First-principles data

MnRh2Cd4 (No. 123) / DFT (PBEsol) / bulk modulus 112 GPa
ZnIn2GeAs4 (No. 121) / r2SCAN meta-GGA (remark: doubtful: differences from other cells or methods may come from unequal k-meshes, smearings or other settings) / bulk modulus 64 GPa
NiPdSi2 (No. 99) / MACE-MPA-0 (machine-learned potential) / bulk modulus 148 GPa
Zr6FeBi2 (P-62m) / DFT (PBEsol) / bulk modulus 114 GPa
TaMoAuAl5 (Pmm2) / r2SCAN meta-GGA / bulk modulus 154 GPa
ScIn3S6 (No. 148) / PET-MAD-S 1.6 (machine-learned potential) / bulk modulus 81 GPa
PbZn2O3 (No. 71) / HSE06 hybrid DFT / bulk modulus 135 GPa
Ti5Se4 (No. 87) / r2SCAN meta-GGA / bulk modulus 90 GPa
ZnMgSe2 (No. 26) / PET-OMAD-S (machine-learned potential) / bulk modulus 53 GPa
BeZnHgSe3 (Cm) / MACE-MPA-0 (machine-learned potential) / bulk modulus 59 GPa
Ru4AgPt3Al8 (No. 139) / PET-OMat-S (machine-learned potential) / bulk modulus 180 GPa
CaO6Br2 (C2/c) / r2SCAN meta-GGA / bulk modulus 36 GPa
Sr2TeI2 (R-3m) / HSE06+D3 / bulk modulus 13 GPa
Na2PbGe2Te4 (No. 12) / SevenNet-0 (machine-learned potential) / bulk modulus 24 GPa
FeCu7 (No. 139) / EAM (force field) / bulk modulus 135 GPa
WRu2Zn (No. 123) / PET-OMat-S (machine-learned potential) / bulk modulus 219 GPa
hexagonal diamond (carbon) / DFT (PBEsol) / bulk modulus 451 GPa [observed: C (cubic, Fd-3m): bulk modulus 442 GPa (298 K)]
MgSc2Se2S2 (No. 5) / DFT (PBEsol) / bulk modulus 24 GPa
TiPt2Al5 (No. 139) / HSE06 hybrid DFT / bulk modulus 135 GPa
Mg2Y3 (P4/mmm) / MEAM (force field) / bulk modulus 45 GPa
ReNiZn4Cd2 (No. 123) / MACE-MPA-0 (machine-learned potential) / bulk modulus 116 GPa
TiPt2 (I41/amd) / MACE-MPA-0 (machine-learned potential) / bulk modulus 231 GPa
ScPtAgAl (No. 216) / HSE06 hybrid DFT / bulk modulus 134 GPa
TaRe2Ga (No. 123) / PET-OMat-S (machine-learned potential) / bulk modulus 244 GPa
K3MnCl5 (No. 140) / r2SCAN meta-GGA / bulk modulus 16 GPa
SrCuSi2 (No. 63) / SevenNet-0 (machine-learned potential) / bulk modulus 66 GPa
MnCu5 (No. 38) / PET-OMat-S (machine-learned potential) (remark: not the ground state) / bulk modulus 73 GPa
SrCa3O4 (Pm-3m) / r2SCAN meta-GGA / bulk modulus 110 GPa
Mo4CoRh (No. 216), cell parameters taken from Cr4CoRh / r2SCAN meta-GGA / bulk modulus 640 GPa
Ba2TiSTe2Se (No. 71) / PET-MAD-S 1.6 (machine-learned potential) / bulk modulus 45 GPa
CdSbP (No. 5) / PET-OMat-S (machine-learned potential) / bulk modulus 31 GPa
Ca4MgTe5 (No. 166) / PET-OMat-S+D3(BJ) (machine-learned potential) / bulk modulus 43 GPa